{"compound": "WPt3S8", "space_group": "P-3m1, #164", "method": "DFT-r2SCAN", "remark": "doubtful: it includes the strain energy of another functional's geometry", "E_form [eV/atom]": -0.47}
{"compound": "LaYGe2", "space_group": "Amm2, #38", "method": "DFT (LDA)", "V/N [Å^3/atom]": 23.7}
{"compound": "CaCuO2", "space_group": "P4/mmm, #123", "system": "(100) biaxial strain, ε = +1%", "method": "PET-OMAD-S (machine-learned potential)", "V/N [Å^3/atom]": 11.6}
{"compound": "Ge7Si9", "space_group": "R3m, #160", "method": "DFT-r2SCAN", "E_form [eV/atom]": 0.01}
{"compound": "NaBaTa2O6", "space_group": "P4/mmm, #123", "method": "BEEF-vdW", "E_form [eV/atom]": -2.82}
{"compound": "BaCo2C2", "space_group": "I4/mmm, #139", "method": "DFT-PBEsol", "remark": "without LO-TO splitting", "highest Γ-point phonon frequency [1/cm]": 626}
{"compound": "Sr4SbAs", "space_group": "P4/mmm, #123", "method": "DFT-PBEsol", "electron-phonon resistivity at 300 K [micro-ohm cm]": 26.7}
{"compound": "AgSO4", "space_group": "P-1, #2", "system": "(010) biaxial strain, ε = -3%", "method": "AM05", "average DOS within approximately ±0.4 eV of the Fermi level [states/eV per atom]": 0.322}
{"compound": "Mg2Cu6C", "space_group": "Fm-3m, #225", "method": "SCAN", "remark": "doubtful", "average DOS within approximately ±0.2 eV of the Fermi level [states/eV per atom]": 0.312}
{"compound": "Ti3S2Se4", "space_group": "P-3m1", "system": "on the lattice of Ge3S2Se4", "method": "DFT-r2SCAN", "theoretical electronic band gap [eV]": 0.00}
{"compound": "Ru2AlP", "space_group": "P4/mmm", "method": "PET-MAD-S 1.6 (machine-learned potential)", "B_0 [GPa]": 216}
{"compound": "InGaTe2", "space_group": "P4/mmm, #123", "system": "pressure: 1.5 GPa", "method": "DFT-PBEsol", "remark": "doubtful", "average DOS within approximately ±0.2 eV of the Fermi level [states/eV per atom]": 0.439, "Fermi-surface average of v_F [10⁵ m/s]": 8.034}